[r2SCAN+rVV10] rhombohedral Pb3Ag2Se4 (R-3m): mass per unit volume = 8.12 g/cm3, energy relative to competing phases = 17 meV/atom, cohesive energy per atom = 3.41 eV/atom
[r2SCAN meta-GGA] tetragonal MnAs2 (I4/mcm): mass per unit volume = 7.26 g/cm3, cohesive energy per atom = 2.96 eV/atom
[r2SCAN+rVV10] CuPt-ordered GaInAs2: mass per unit volume = 5.49 g/cm3, energy relative to competing phases = 34 meV/atom, cohesive energy per atom = 3.32 eV/atom
[rev-vdW-DF2] NaAs4O6Br (P6mm): mass per unit volume = 3.74 g/cm3, energy relative to competing phases = 115 meV/atom